First-principles data

When FeGe2 (I4/mcm) is calculated with vdW-DF-cx, the ΔH_f is -0.14 eV atom⁻¹.

When TlSe (I4/mcm) is measured, the formation enthalpy is -61.3 kJ/mol, or -0.318 eV/atom (298 K). When tetragonal thallium monoselenide is calculated with optB86b-vdW, the ΔH_f is -0.27 eV atom⁻¹.

Experiment gives InAs (F-43m) a longitudinal speed of sound of 4.35 km/s, a transverse speed of sound of 2.35 km/s and a Debye temperature of 249 K (bulk value). We ran r2SCAN+D4 on zinc-blende indium arsenide and found that its v_L is 4.19 km s⁻¹, its transverse sound velocity is 2.28 km s⁻¹ and its Debye temperature is 246 K.

When CrOCl (Pmmn) is calculated with RPBE (remark: it relaxed far from the starting structure), the site-resolved spin magnetic moment of Cr is 2.46 Bohr magnetons.